DFT results

- In₂K₂O₆Pb (C2/m, no. 12), temperature: 300, mass of: K, mass: 137.3: Boltzmann equation in r2SCAN, with K's mass set to 137.3 Tr(κph)/3 at T = 300 K from the phonon Boltzmann equation at the r2SCAN level, with one atomic species assigned a different mass 3.69 W m⁻¹ K⁻¹, maximum directional κL at 300 K from the r2SCAN phonon Boltzmann transport equation with one element's mass modified 4.57 W m⁻¹ K⁻¹, r2SCAN BTE phonon thermal conductivity κph in the direction of poorest heat conduction at 300 K, with one element assigned a different mass 2.00 W m⁻¹ K⁻¹, r2SCAN-BTE phonon thermal conductivity anisotropy factor (highest/lowest direction) at 300 K after changing the atomic mass of one element 2.29, direction-averaged κL at 300 K without isotope scattering (r2SCAN phonon BTE, modified atomic mass for one element) 3.71 W m⁻¹ K⁻¹, average frequency-normalised phonon broadening at 300 K from Boltzmann transport in r2SCAN with a modified mass for one element 2.17 %